Computed values

[optB88-vdW//rev-vdW-DF2] the reaction cyclo[C(C)CHCHCHCH]* → cyclo[C(C)CCHCHCH]* + H* on Ir(111) (remark: the same calculation in rev-vdW-DF2 missed its lab check): activation barrier relative to the adsorbed reactant = 0.96 eV
[rev-vdW-DF2] bond-breaking step that turns adsorbed CH3N(CH2)CH2CH2N(CH3)CH3 into adsorbed CH3N(CH)CH2CH2N(CH3)CH3 plus hydrogen adatom on Al/Ni-terminated NiAl(110) (remark: this method missed its lab check): activation barrier relative to the adsorbed reactant = 0.70 eV
[RPBE//rev-vdW-DF2] dissociation of Al(CH3CH(CH2)CH3)2Cl* into Al(CH3CH(CH2)CH3)2* and Cl* on Al/Ir-terminated IrAl(110) (remark: an adsorbate has partly split; the saddle has no imaginary mode on a rigid slab; the saddle is mainly another motion than the bond's breaking): activation barrier relative to the adsorbed reactant = 0.17 eV
[rev-vdW-DF2] reaction ring-C6* → chain-C6* on Si-terminated IrSi(011) (axes b < a < c), chain-C6: a chain of bare carbon atoms, ring-C6: a ring of bare carbon atoms (remark: this method missed its lab check): activation barrier relative to the adsorbed reactant = 0.91 eV
[rev-vdW-DF2] dissociation of adsorbed SiHI into SiH* and I* on Si-terminated CoSi2(111) (remark: this method missed its lab check): activation barrier relative to the adsorbed reactant = 0.36 eV
[optB88-vdW//rev-vdW-DF2] CH3CCCCH* dissociation to CH2CCCCH* + H* at the (110) surface of molybdenum (remark: the same calculation in rev-vdW-DF2 missed its lab check): activation barrier relative to the adsorbed reactant = 0.69 eV, transition-state level on the energy profile, with the gas-phase reactant as zero = -4.65 eV
[rev-vdW-DF2] CHCHCH* dissociation to CHCHC* + H* at the (211) surface of rhodium (remark: this method missed its lab check): activation barrier relative to the adsorbed reactant = 0.21 eV
[rev-vdW-DF2] the reaction TiI2* → TiI* + I* on Si-terminated TiSi(210) (axes b < c < a) (remark: this method missed its lab check): activation barrier relative to the adsorbed reactant = 1.19 eV
[optB88-vdW//rev-vdW-DF2] the reaction Ti(C2H5)CpCl2* → TiCpCl2* + C2H5* on Al-terminated Al3Ti(110) (remark: the same calculation in rev-vdW-DF2 missed its lab check; a bond is so stretched that an adsorbate may be little more than its pieces; the barrier may be far too high, as the path may not begin at the reactant's lowest pose): activation barrier relative to the adsorbed reactant = 0.85 eV
[rev-vdW-DF2] the reaction Rh(CH3CH(CH2)CH3)(PF3)2* → Rh(PF3)2* + CH3CH(CH2)CH3* on Al/Rh-terminated RhAl(110) (remark: this method missed its lab check): activation barrier relative to the adsorbed reactant = 0.50 eV
[rev-vdW-DF2] CH2CCHC(CH2)O* → CH2CCHCCH2* + O* on the Ni/Si-terminated NiSi(010) surface (lattice parameters b < a < c) (remark: this method missed its lab check): activation barrier relative to the adsorbed reactant = 1.00 eV
[optB88-vdW//rev-vdW-DF2] the reaction cyclo[CH2CH2CHCHCH]* → CpH* + H* on Ru(10-11) (remark: the same calculation in rev-vdW-DF2 missed its lab check): activation barrier relative to the adsorbed reactant = 0.15 eV
[rev-vdW-DF2] hydrogen transfer from adsorbed CH3NH2 to the Si-terminated HfSi(210) surface (b < c < a setting) to form adsorbed CH2NH2 (remark: this method missed its lab check): activation barrier relative to the adsorbed reactant = 1.29 eV, transition-state level on the energy profile, with the gas-phase reactant as zero = -0.20 eV
[RPBE//rev-vdW-DF2] surface reaction SiBr2Cl(ads) → SiBr2(ads) + Cl(ads) on C49-TiSi2(021) with Si termination (lattice parameters a < c < b) (remark: the saddle has no imaginary mode on a rigid slab; the barrier may be too low, as DFT didn't follow the whole path): activation barrier relative to the adsorbed reactant = 0.61 eV
[optB88-vdW//rev-vdW-DF2] dissociation of adsorbed SiHI2 into SiI2* and H* on Si-terminated NbSi2(10-12) (remark: the same calculation in rev-vdW-DF2 missed its lab check): activation barrier relative to the adsorbed reactant = 0.27 eV
[r2SCAN+rVV10//rev-vdW-DF2] the reaction Rh(CH2CHCH2)3* → Rh(CH2CHCH2)2(CH2CCH2)* + H* on Si-terminated MnP-type RhSi(011) (axes b < a < c) (remark: the same calculation in rev-vdW-DF2 missed its lab check): activation barrier relative to the adsorbed reactant = 0.86 eV, transition-state level on the energy profile, with the gas-phase reactant as zero = -0.66 eV
[optB88-vdW//rev-vdW-DF2] the reaction C2H5* → C2H4* + H* on Co(0001) (remark: the same calculation in rev-vdW-DF2 missed its lab check): activation barrier relative to the adsorbed reactant = 0.23 eV
[rev-vdW-DF2] dissociation of adsorbed CHCHNH into CHCHN* and H* on Si-terminated NiSi2(111) (remark: this method missed its lab check): activation barrier relative to the adsorbed reactant = 1.18 eV
[RPBE//rev-vdW-DF2] the reaction Al(CH3)F* → Al(CH3)* + F* on Al/Co-terminated CoAl(110): activation barrier relative to the adsorbed reactant = 0.62 eV
[r2SCAN+rVV10//rev-vdW-DF2] scission of surface-bound CC(O)CHC(CF2)O into surface-bound CHC(CF2)O and CCO on Cu(111) (remark: the same calculation in rev-vdW-DF2 missed its lab check; a lower path, on which other bonds change too, may exist): activation barrier relative to the adsorbed reactant = 0.73 eV
[optB88-vdW//rev-vdW-DF2] reaction Ta((CH3)3CN)(N(CH3)2)(NH)* → Ta((CH3)3CN)(HN(CH3)2)N* on N-terminated ε-TaN(10-11) (remark: the same calculation in rev-vdW-DF2 missed its lab check): activation barrier relative to the adsorbed reactant = 1.62 eV
[optB88-vdW//rev-vdW-DF2] the reaction CCC* → C2* + C* on Si-terminated tetragonal WSi2(112) (remark: the same calculation in rev-vdW-DF2 missed its lab check; the surface itself rearranges): activation barrier relative to the adsorbed reactant = 1.94 eV
[optB88-vdW//rev-vdW-DF2] MoSi2(10-11) surface reaction CH3C(CH2)CH3* → CH3C(CH)CH3* + H* (hexagonal crystal structure, Si-terminated slab) (remark: the same calculation in rev-vdW-DF2 missed its lab check): activation barrier relative to the adsorbed reactant = 0.76 eV, transition-state level on the energy profile, with the gas-phase reactant as zero = -0.55 eV
[optB88-vdW//rev-vdW-DF2] the reaction CH3CHO* → CH3CO* + H* on W(110) (remark: the same calculation in rev-vdW-DF2 missed its lab check): activation barrier relative to the adsorbed reactant = 0.26 eV, transition-state level on the energy profile, with the gas-phase reactant as zero = -1.88 eV